- gas-phase dissociation MnMe2⁺ → MnMe⁺ + CH3: ωB97M-V//ωB97X-D3(BJ) (remark: not checked against measurements) dissociation energy at 0 K 1.65 eV
- reactant complex of the gas-phase protolysis Si(CH3)3(N(CH3)2) + HCOOH → Si(CH3)2(N(CH3)2)(OCHO) + CH4, singlet state: r2SCAN-D4//ωB97X-D3(BJ) (remark: not checked against measurements) enthalpy at 298 K relative to the separated reactants -54.0 kJ/mol
- β-gallium oxide, O_i–O_i complex, charge -1, spin 1/2, about Ci symmetry, nucleus: Ga with 5 O at 1.84 to 1.98 Å, 1.97 Å from the atom with the most spin, mean of 2 alike: r2SCAN on HSE06 geometries (remark: this charge is never the stable one; the isotropic part lacks core polarization; in a test radical the isotropic part was over 25% off the all-electron value) isotropic ⁶⁹Ga hyperfine coupling a -41.3 MHz, axial ⁶⁹Ga hyperfine coupling b (A∥ = a + 2b) -0.80 MHz
- α-cristobalite SiO2(101) with 4.9 single silanols per nm², surface O atom (bonded to H and Si, and to Al of the adsorbate; donating an H bond to O; 0.1 Å below the adsorbate-free surface's top heavy atom) beside the adsorbed product of the step O-H* + AlEt3 → O-AlEt2* + C2H6, coverage 0.61 per nm²: HSE06 ΔSCF on r2SCAN+rVV10 geometries (remark: its lab check passed, but had no case like this; the product may have lower forms) core-level O 1s binding energy (from the vacuum level of the adsorbate-free surface, calibrated to one measured line) 539.61 eV, core-level O 1s binding-energy shift (relative to the substrate's own line) 1.66 eV
- hydroxylated anatase TiO2(001) surface (4.7 terminal OH/nm²), C atom (bonded to 3 H and Si; one of 3 alike) of intact adsorbed SiMe3(NMe2), θ = 0.78 nm⁻²: r2SCAN on r2SCAN+rVV10 geometries (remark: the real surface's full reconstruction is left out; at best metastable, as a reacted form is lower) Bader charge of C (ground state) -0.76 e, Bader charge of C (with the core hole, counting its charge) -1.43 e, adsorbate's gain of Bader electrons with the core hole (which overstates the charge transfer) 0.09, range of the initial-state C 1s shifts over the like atoms (highest less lowest) 0.26 eV
- splitting of surface-bound SiHOCH(CH2N(CH3)2)(CH3) into surface-bound SiOCH(CH2N(CH3)2)(CH3) and one hydrogen adatom on the (111) face of nickel: rev-vdW-DF2 Si-H distance in the transition state (breaking bond) 1.94 Å, magnitude of the transition state's imaginary frequency (rigid slab) 259 cm-1, net Bader charge on the adsorbate in the transition state 0.54 e, zero-point correction to the forward barrier -0.05 eV
- O adatom on the clean buckled-dimer Ge(100)-p(2×2) surface, θ = 0.78 nm⁻²: HSE06-D3//r2SCAN+rVV10 (remark: the same calculation in r2SCAN+rVV10 missed its lab check; a bond of the surface opens) adsorption energy (negative if bound) -5.08 eV, adsorption energy (against half a free O2 molecule) -2.36 eV
- gas-phase dissociative ionization e⁻ + MoCl(NCMe) → MoCl⁺ + MeCN + 2 e⁻, NCMe: acetonitrile: ωB97M-V//ωB97X-D3(BJ) (remark: not checked against measurements; a ground state's spin is unsure) thermochemical threshold energy at 0 K 9.31 eV
- clean Ru(0001), reaction TaCl5 → TaCl4* + Cl* (dissociative adsorption), slab model with a 1.01 nm² lateral cell: RPBE//r2SCAN+rVV10 (remark: not checked against measurements) adsorption energy before reaction (negative if bound) -1.25 eV, reaction energy (from the separated reactants to the product) -1.09 eV, reaction energy (from the separated reactants to the product, at the best site found) -1.91 eV
- gaseous tetraisopropoxohafnium (Hf(OiPr)4), Hf atom (bonded to 4 O), free molecule: RPBE ΔSCF on r2SCAN+rVV10 geometries (remark: its lab check passed, but lacked some of these elements; less sure for a transition metal in a compound) core-level Hf 4f7/2 binding-energy shift (relative to Hf bonded to 4 Cl in gaseous HfCl4) -3.00 eV
- first transition state along the NH3-mediated In–P hydrolysis pathway of an aqueous In(OH)2(H2O)-PH2 cluster representing InP, 3 further explicit waters, etchant at 1 mol/L, hydrolysis; at this point: H transfer: ωB97M-V/SMD//B3LYP-D4 In-P Wiberg bond order (bond to the leaving group) 0.59, intrinsic atomic orbital charge on the central In 1.42 e, intrinsic atomic orbital charge on the leaving P -0.03 e
- gallium nitride, F_i center, charge state -1, C_3v symmetry: HSE06 at r2SCAN's lattice (remark: further local modes may be missing) mean distance from F to 3 Ga neighbours (for the defect's F) 1.979 Å
- O-deficient site (V_O) with added S close to the a-Al2O3/a-InGaZnO4 interface, distance from interface 1 into the amorphous InGaZnO4: 6.4 Å: HISS (remark: one site in one model; its depth differs with its charge; not checked against measurements) binding energy (positive if bound) relative to a free S atom (charge +1 before and after) 2.09 eV
- polar orthorhombic (Pca21) ZrO2 with Lu on 6.25% of the cation sites and compensating vacancies on 1.56% of the O sites, (001) film, -2% epitaxial strain, one Zr30Lu2O63 SQS supercell: r2SCAN+rVV10 volume per cation site 33.24 Å³, mean polar displacement of the anions from their fluorite sites 0.285 Å, mean in-plane stress (positive if tensile) -9.5 GPa
- gaseous HfCp2(NH2)2⁺, doublet, cation of: diamidobis(cyclopentadienyl)hafnium: ωB97X-D3(BJ) N-Hf-N angle 76 degrees
- silicon, C_i–Sb_Si complex, charge 0, spin 1/2, about Cs symmetry, nucleus: Si with 1 C at 1.77 Å, 2 Si at 2.31 Å and 1 Sb at 2.67 Å, 2.74 Å from the atom with the most spin: PBEsol on HSE06 geometries net spin on the atom (in its Voronoi cell) 0.017 electrons
- amorphous Al2O3 with 7.2 OH/nm², reaction O-H* + Ru(dmbd)(CO)3 → O-Ru(CO)3(dmbd·H)* (Ru(dmbd)(CO)3 = tricarbonyl(2,3-dimethylbutadiene)ruthenium), 1.11 nm² of surface per supercell: ωB97M-V//r2SCAN+rVV10 (remark: r2SCAN+rVV10 missed its lab check on barriers; a lower path may exist; one patch of a glass that a learned potential made; the slab has a lower form) activation barrier (from the adsorbed state) 1.49 eV, transition-state energy (relative to the separated reactants) 0.48 eV
- hydroxylated m-HfO2(-111) with terminal and bridging OH coverages of 2.3 and 2.3 nm⁻², C atom (bonded to H and 2 C; one of 2 alike) of intact adsorbed pyrrole, θ = 0.76 nm⁻²: PBEsol ΔSCF on r2SCAN+rVV10 geometries (remark: its lab check passed, but had no case like this) core-level C 1s binding energy (from the vacuum level of the adsorbate-free surface, calibrated to one measured line) 289.40 eV
- amorphous phase of InGaZnO4 (3 K/ps quench), Zn atom (bonded to 4 O; 2.92 Å from the defect) at interstitial H (charge -1; as a hydroxyl; nearest metals Ga at 2.4 Å, Zn at 2.5 Å, Zn at 2.9 Å, Zn at 2.9 Å and Ga at 3.1 Å): DFT-r2SCAN (remark: not checked against measurements; a learned potential made the glass; metals trap two of the electrons, and in HSE06 such forms are almost never as stable as charge +1; without the cell's charged background, about 0.2 eV higher per unit of positive charge; with the core hole its sign may differ) initial-state Zn 1s binding-energy shift (relative to its element's mean in the defect-free film) -0.30 eV, initial-state Zn 1s binding-energy shift (relative to the same atom without the defect) 0.01 eV
- fluorosilicate glass (SiOF) with 7 atomic percent fluorine (model composition Si36F8O68), one Cl2 molecule, most stable site in a single supercell, center 2.72 Å from the nearest unperturbed host atom, shortest guest–host distance d(Cl–O) = 2.97 Å: r2SCAN+rVV10 (remark: not checked against measurements; the glass is a bond-switching model) solution energy (from the free gas, negative if bound) -0.50 eV, zero-point correction to the solution energy 0.02 eV
- tetragonal (P42/nmc) ZrO2 co-doped with 6.25 at.% Ba and 6.25 at.% Mo (cation basis), stress-free, Zr28Ba2Mo2O64 SQS supercell, one configuration: r2SCAN+rVV10 (remark: not checked against measurements; the tetragonal cell is distorted, and is tetragonal only on average) shortest edge of the pseudocubic cell 5.139 Å, middle edge of the pseudocubic cell 5.170 Å, longest edge of the pseudocubic cell 5.249 Å
- baddeleyite (zirconia), H_i–F_i complex, charge -1, spin 1/2, about C1 symmetry, nucleus: H with 1 O at 0.97 Å and 1 Zr at 2.43 Å, part of the defect, 2.43 Å from the atom with the most spin: r2SCAN on HSE06 geometries (remark: this charge is never the stable one) isotropic ¹H hyperfine coupling a 10.3 MHz, axial ¹H hyperfine coupling b (A∥ = a + 2b) 1.99 MHz, net spin on the atom (in its Voronoi cell) 0.012 electrons
- reaction Mo(N(CH3)2)* → Mo(CH3NCH2)* + H* on Si-terminated hexagonal MoSi2(10-11): harmonic transition-state theory on RPBE//rev-vdW-DF2 (remark: the surface itself rearranges; the barrier may be too low, as DFT didn't follow the whole path) log10 of the forward rate constant in s⁻¹ (200 °C) 3.4, log10 of the forward rate constant in s⁻¹ (300 °C) 4.9, log10 of the forward rate constant in s⁻¹ (400 °C) 6.1, log10 of the backward rate constant in s⁻¹ (300 °C, per site at unit coverages) 8.6
- amorphous In-Ga-O with In:Ga = 1:2, 15 O atoms (those within 4 Å of the defect) at an O vacancy holding one H (charge +1; as H on metal; the missing O was bonded to 1 In and 3 Ga; nearest metals Ga at 2.1 Å, Ga at 2.1 Å, In at 2.2 Å, Ga at 2.4 Å and Ga at 3.2 Å): DFT-r2SCAN (remark: not checked against measurements; a learned potential made the glass; without the cell's charged background, about 0.2 eV higher per unit of positive charge) mean initial-state O 1s binding-energy shift (relative to the same atoms without the defect) 0.13 eV